| compound | symmetry | system | functional | result |
|---|---|---|---|---|
| tetragonal SnGe | #119 | under 4 GPa | GGA-PBEsol | near-Fermi-level density of states (DOS, window half-width ≈ 0.2 eV) 0.401 states/eV per atom; average Fermi velocity 13.08 10⁵ m/s |
| monoclinic In3Ga5As8 | #6 | - | GGA-PBEsol | mass per unit volume 5.435 g/cc; mean nearest-neighbor separation 2.484 angstrom; cell length a 6.761 angstrom; cell length b 8.206 angstrom; c lattice constant 7.117 angstrom; cell angle beta (conventional cell) 90.00 deg |
| monoclinic Na4ZrCO6 | #5 | ε_biax = +3% in the (010) plane | PET-OMat-S (machine-learned potential) | volume per atom 15 Å³ per atom |
| orthorhombic HfTi2SiO8 | #25 | - | GGA-PBEsol | min. optical phonon freq. at Γ (imag. as negative) -46.54 cm⁻¹; average electronic part of the relative permittivity 5.197; n∞ (orientational average) 2.280 |
| Sc4In3YN8 | Pm | +0.8% biaxial strain in the (001) plane | r²SCAN | maximum distance from In to its first-shell neighbors 2.386 angstrom; perpendicular strain ε⊥ along the (001) normal -0.403 % |
| NbMo3N4 | P-6m2 | -2% biaxial strain in the (10-10) plane | GGA-PBE | computed band-gap energy 0.0 eV |
| L11 PtPd | R-3m | - | GGA-PBEsol | near-Fermi-level density of states (DOS, window half-width ≈ 0.2 eV) 1.837 states/eV per atom; average Fermi velocity 3.490 10⁵ m/s |
| trigonal Mg3Se2Te | #156 | ε_biax = -1.5% in the (0001) plane | HSE | computed band-gap energy 2.5 eV |